Simulation summary

With rev-vdW-DF2, we obtain for CH3O on (CH3)3CN-precovered Mo(110) (2.9 (CH3)3CN/nm²) (surface cell area 1.75 nm²) a minimum bond length from adsorbed-species oxygen to surface molybdenum of 2.13 Å, a C-H bond length of the adsorbed species of 1.10 Å and a C-O bond length of the adsorbed species of 1.44 Å.